| formula | space group | method | remark | largest atomic moment [μB] | magnetisation [T] | size of the spin polarisation at Fermi level [%] |
|---|---|---|---|---|---|---|
| Cs$_{2}$Pd$_{2}$Hg | R$\bar{3}$m, #166 | r²SCAN+rVV10 | the magnetic order is undecided | 0.01 | 0.02 | 8 |